First-principles data

Task: estimate the r2SCAN+rVV10 result for a surface O atom (bonded to 3 Zn, and to In of the adsorbate; 1.7 Å below the adsorbate-free surface's top heavy atom) beside reacted InMe3 (split into C2H6In (on F and O) and CH3 (on Zn)) on fluorinated hexagonal (wurtzite) ZnO(10-10) with a surface F density of 11.9 nm⁻² (areal coverage of 0.75 per square nanometer) (remark: the surface is metastable, as it has a lower form; other products may be lower).
Answer: shortest bond length O-Zn 1.93 Å, longest bond length O-Zn 2.08 Å and bond length O-In (to the adsorbate) 2.22 Å